Simulation summary

| Formula | Symmetry | System | Theory | Result |
|---|---|---|---|---|
| cubic Cu | #225 | atomic hydrogen adsorbed on the (111) surface, unreconstructed, with the B step (close-packed, with a triangular microfacet), on the vicinal (332) surface with terraces 11.7 Å wide, one H per 7.6 Å of step, with H in the terrace's middle, in an hcp hollow, bonded to 3 Cu of the terrace | GGA-PBEsol | height h above the ideal (unrelaxed) terrace 0.93 Å; nearest H–Cu separation 1.72 Å |
| hexagonal Ru | #194 | Au impurity on the (0001) surface, unreconstructed, with the B step (close-packed, with a triangular microfacet), on the vicinal (01-19) surface with terraces 10.5 Å wide on average, between A and B steps in turn, one Au per 8.1 Å of step, with Au in place of a top-layer Ru atom in the terrace's middle | GGA-PBEsol | height h above the ideal (unrelaxed) terrace 0.23 Å; nearest Au–Ru separation 2.76 Å |
| cubic Mo | #229 | Sn impurity on the (110) surface, unreconstructed, with the step along [1-11], on the vicinal (5 4 -1) surface with terraces 11.5 Å wide, one Sn per 8.1 Å of step, with Sn as an adatom on the terrace | GGA-PBEsol | height h above the ideal (unrelaxed) terrace 2.11 Å; nearest Sn–Mo separation 2.72 Å |